We ran DFT-r2SCAN on TlBi (Pm-3m) and found that its mean atomic volume is 30.9 Å³/atom. When a sheet of WS2 (+1% uniaxial strain in its plane, at right angles to a shortest lattice vector) is calculated with GFN1-xTB (tight binding), the theoretical minimum vertical band gap is 2.091 eV. We ran DFT-PBEsol on trigonal ordered Cd0.5Zn0.5Se (P3m1) (+1% uniaxial strain parallel to [0001]) and found that its average lateral strain is -0.349 %. When tetragonal Ge5HfSi4 (I-4m2) is calculated with DFT-r2SCAN (remark: without LO-TO splitting), the highest Γ-point phonon frequency is 396 cm-1.